First-principles data

With HSE06+D3(BJ), we obtain for Mo2 Se4 Te2 V1 [P3m1] (remark: doubtful: it includes the strain energy of another functional's geometry) an E_form of -0.6 eV/atom.